First-principles data

BiNiSn₆ (No. 12)
functional: DFT (r2SCAN)
electron occupation of the 3d subshell per nickel atom: 8.9
occupied Ni 3d band center relative to the Fermi level: -2.33 eV
electron occupation of the 5s subshell per tin atom: 1.6
occupied Sn 5s band center relative to the Fermi level: -7.00 eV
electron occupation of the 5p subshell per tin atom: 2.4
occupied Sn 5p band center relative to the Fermi level: -2.91 eV